Simulation summary

rhombohedral PbGeO3 in R-3, #148 was studied in DD-RSH-CAM with spin-orbit coupling, where its theoretical band gap equals 4.91 eV. Measurements on PbGeO3 (phase not stated) find an optical gap of 3.94 eV (powder, nanostructure, flower-like microstructures of nanorods 100-300 nm wide, optical absorption edge). Within r2SCAN+rVV10, triclinic NaPrF4 in P1, #1 is found to have a bulk modulus of 75 GPa. orthorhombic NaSn(HPO4)F in Pnma, #62 was studied in r2SCAN+rVV10, where its density equals 3.74 g/cm³, its energy above competing phases equals -15 meV/atom and its cohesive energy equals 4.69 eV/atom. orthorhombic Y2Rh3Sn5 in Cmc21, #36 was studied in r²SCAN, where its density equals 8.53 g/cm³, its energy above competing phases equals -18 meV/atom, its cohesive energy equals 4.84 eV/atom and its states at Fermi level equals 0.40 per eV per atom. Within RPBE, hexagonal ZrMoP(11-21) surface in P-62m, #189 is found to have an adsorption energy of H by RPBE of -1.06 eV, an adsorption energy of OH by RPBE of -1.77 eV and an adsorption energy of H less that of OH by RPBE of 0.71 eV. Within r²SCAN, Ba2BiSbO6 in R-3 is found to have an elongation of the equilibrium shape of 1, a flatness of the equilibrium shape of 1.001, a share of the equilibrium shape on its main form of face of 45 %, a mean surface energy of the equilibrium shape of 0.71 J/m², a formation energy of a 5 nm particle of -2.145 eV per atom and a sphericity of the equilibrium shape of 0.92. Within RPBE, hexagonal Sc2MgN(0001) surface in P63/mmc, #194 is found to have an adsorption energy of CO by RPBE of -2.43 eV. tetragonal Sr8Bi5I in I-4, #82 was studied in r²SCAN, where its electronic permittivity by r2SCAN equals 9.27. Within HSE, tetragonal Ag8Cu8Hg8CrGe7S32 in I-4, #82 is found to have a theoretical band gap of 1.18 eV. Within r²SCAN, hexagonal Co5Al in P-62m, #189 is found to have an energy of formation of -0.07 eV/atom. orthorhombic La3RhBi(1 0 3) surface in Pnma, #62 was studied in r2SCAN+rVV10, where its work function equals 2.72 eV. rhombohedral CrSe7F48(01-15) surface in R-3, #148 (ISPIN = 1) was studied in r2SCAN+rVV10, where its surface energy equals 0.13 J/m2.